| Crystal | Theory | Remark | Minimum bond length from adsorbed-species tantalum to surface nitrogen [angstrom] | Shortest adsorbate-surface Ta-Ta bond length [angstrom] | Minimum bond length from adsorbed-species iodine to surface tantalum [angstrom] | Minimum bond length from adsorbed-species nitrogen to surface tantalum [angstrom] | Longest Ta-I bond length in the adsorbate [angstrom] | r(I–H) within the adsorbate [angstrom] |
|---|---|---|---|---|---|---|---|---|
| adsorbed Ta(HI)NI on ε-TaN(10-11) (N termination) | rev-vdW-DF2 | some starts fell apart, so it may be short-lived | 2.19 | 2.72 | 2.90 | 2.08 | 2.90 | 1.69 |